Simulation summary

Compound, System, Method, Remark, Ba(film)–Pt(electrode) contacts per unit interface area [per nm²], Shortest Ba(film)–Pt(electrode) distance [angstrom], Average Ba(film)–Pt(electrode) bond length [angstrom]
short-circuited Pt(001)/BaTiO3(001)/Pt(001) capacitor with a tetragonal P4mm film, "17 cation planes thick, ending in BaO, fcc Pt strained to fit the film, abrupt single-domain model, with La in place of all the outermost cations at its top interface, polarized away from the top interface, reached by spontaneous reversal from the opposite polarity, at the interface that the polarization points toward", r2SCAN+rVV10, not checked against measurements, 31.8, 3.17, 3.98